{"compound": "orthorhombic ZnBeSe2 (zinc beryllium selenide)", "space_group": "Pmn21, orthorhombic", "method": "DFT (r2SCAN)", "root mean square displacement (RMSD) of Se along the crystallographic a axis at 298 K [angstrom]": 0.086, "√⟨u_b²⟩ of Se at 298 K [angstrom]": 0.083, "√⟨u_c²⟩ of Se at 298 K [angstrom]": 0.084}
{"compound": "trigonal EuSnSbO6", "space_group": "P312, trigonal", "method": "DFT (r2SCAN)", "√⟨u_c²⟩ of Eu at 298 K [angstrom]": 0.066, "298 K rms displacement ⟨u_⊥c²⟩^(1/2) of europium atoms [angstrom]": 0.075, "√⟨u_c²⟩ of Sn at 298 K [angstrom]": 0.076, "298 K rms displacement ⟨u_⊥c²⟩^(1/2) of tin atoms [angstrom]": 0.059, "√⟨u_c²⟩ of Sb at 298 K [angstrom]": 0.070, "298 K rms displacement ⟨u_⊥c²⟩^(1/2) of antimony atoms [angstrom]": 0.058}
{"compound": "tetragonal BeSiSb2", "space_group": "I-42d, tetragonal", "method": "r²SCAN+rVV10", "√⟨u_c²⟩ of Be at 298 K [angstrom]": 0.100, "298 K rms displacement ⟨u_⊥c²⟩^(1/2) of beryllium atoms [angstrom]": 0.101, "√⟨u_c²⟩ of Si at 298 K [angstrom]": 0.088, "298 K rms displacement ⟨u_⊥c²⟩^(1/2) of silicon atoms [angstrom]": 0.089, "√⟨u_c²⟩ of Sb at 298 K [angstrom]": 0.086, "298 K rms displacement ⟨u_⊥c²⟩^(1/2) of antimony atoms [angstrom]": 0.087}
{"compound": "Sr3Ga3TaSi2O14", "space_group": "P321", "method": "DFT (r2SCAN)", "√⟨u_c²⟩ of Si at 298 K [angstrom]": 0.071, "298 K rms displacement ⟨u_⊥c²⟩^(1/2) of silicon atoms [angstrom]": 0.073, "√⟨u_c²⟩ of O at 298 K [angstrom]": 0.089, "298 K rms displacement ⟨u_⊥c²⟩^(1/2) of oxygen atoms [angstrom]": 0.099}
{"compound": "tetragonal BiGaAlSe4 (bismuth gallium aluminum selenide)", "space_group": "P4/nnc, tetragonal", "method": "r²SCAN+rVV10", "√⟨u_c²⟩ of Se at 298 K [angstrom]": 0.104, "298 K rms displacement ⟨u_⊥c²⟩^(1/2) of selenium atoms [angstrom]": 0.113}
{"compound": "monoclinic Ba3SrMg2Si4O14", "space_group": "Cm, monoclinic", "method": "DFT (r2SCAN)", "root mean square displacement (RMSD) of Ba along the crystallographic a axis at 298 K [angstrom]": 0.087, "√⟨u_b²⟩ of Ba at 298 K [angstrom]": 0.084, "√⟨u_c²⟩ of Ba at 298 K [angstrom]": 0.085, "root mean square displacement (RMSD) of Sr along the crystallographic a axis at 298 K [angstrom]": 0.076, "√⟨u_b²⟩ of Sr at 298 K [angstrom]": 0.100, "√⟨u_c²⟩ of Sr at 298 K [angstrom]": 0.086}
{"compound": "rhombohedral bismuth selenide", "method": "r²SCAN+rVV10", "√⟨u_c²⟩ of Bi at 298 K [angstrom]": 0.136, "298 K rms displacement ⟨u_⊥c²⟩^(1/2) of bismuth atoms [angstrom]": 0.102, "√⟨u_c²⟩ of Se at 298 K [angstrom]": 0.122, "298 K rms displacement ⟨u_⊥c²⟩^(1/2) of selenium atoms [angstrom]": 0.099}
{"compound": "LiFePO4", "space_group": "Cmcm", "method": "r²SCAN+U", "root mean square displacement (RMSD) of P along the crystallographic a axis at 298 K [angstrom]": 0.064, "√⟨u_b²⟩ of P at 298 K [angstrom]": 0.062, "√⟨u_c²⟩ of P at 298 K [angstrom]": 0.069, "root mean square displacement (RMSD) of O along the crystallographic a axis at 298 K [angstrom]": 0.088, "√⟨u_b²⟩ of O at 298 K [angstrom]": 0.082, "√⟨u_c²⟩ of O at 298 K [angstrom]": 0.083}